DFT results

r2SCAN+D3(BJ) predicts that Sc$_3$PtGa$_5$ [P-62m] has an enthalpy of formation of -0.91 eV atom⁻¹.
DFT-LDA gives tetragonal MgGa2PbN4 [I-42m, No. 121] an enthalpy of formation of -0.47 eV atom⁻¹.
WC predicts that ordered MnS$_{0.8}$Se$_{0.2}$ [Cm] (remark: not the ground state; doubtful: it includes the strain energy of another functional's geometry) has an enthalpy of formation of -0.42 eV atom⁻¹.
PET-OMat-S (machine-learned potential) predicts that Ag$_2$AsS$_3$ [Imm2] has an enthalpy of formation of -0.10 eV atom⁻¹.
AM05 predicts that Ta$_2$GeC [R3m] (remark: doubtful: it includes the strain energy of another functional's geometry) has an enthalpy of formation of -0.53 eV atom⁻¹.
r2SCAN meta-GGA gives Nb$_2$MoRu [Fm-3m] an enthalpy of formation of -0.29 eV atom⁻¹.
DFT (PBEsol) gives Cd$_3$Zn$_3$S$_2$Se$_4$ [P3m1] an enthalpy of formation of -0.62 eV atom⁻¹.
PET-OMAD-S (machine-learned potential) predicts that Zr$_3$N$_4$ [R-3m] has an enthalpy of formation of -1.68 eV atom⁻¹.
MS-PBEl predicts that SnTaS$_3$Se [P3m1] (remark: doubtful: it includes the strain energy of another functional's geometry) has an enthalpy of formation of -0.54 eV atom⁻¹.
r2SCAN meta-GGA gives Ta$_3$Nb$_2$CN$_4$ [P-6m2] an enthalpy of formation of -1.14 eV atom⁻¹.
vdW-DF predicts that InSnF5 [Immm] has an enthalpy of formation of -2.34 eV atom⁻¹.
DFT (PBEsol) gives SrS3 [P-421m] an enthalpy of formation of -1.11 eV atom⁻¹.
vdW-DF-C09 gives BaGa$_4$Al$_3$ [P4/mmm] an enthalpy of formation of -0.28 eV atom⁻¹.
r2SCAN meta-GGA predicts that YRhH$_6$ [R-3m] has an enthalpy of formation of -0.46 eV atom⁻¹.
DFT (PBEsol) gives TaTiNb$_4$Si$_4$ [P4/m] an enthalpy of formation of -0.77 eV atom⁻¹.
HSE06 hybrid DFT predicts that ordered Mg$_{0.5}$Zn$_{0.5}$S$_{0.75}$Se$_{0.25}$ [R3m] has an enthalpy of formation of -1.24 eV atom⁻¹.